At the r²SCAN level, a Sr$_\text{Hf}$-F$_\text{O}$ pair in baddeleyite-type hafnia (charge -1, on the O site with 3 Hf at 2.04 to 2.14 Å, atom: Hf with 6 O at 2.04 to 2.22 Å and 1 F at 2.07 Å, 2.1 Å from the defect) shows a net Bader charge on Hf in the ground state of 2.65 e and a Bader charge difference Δq of Hf (defective minus pristine crystal) of 0.00 e.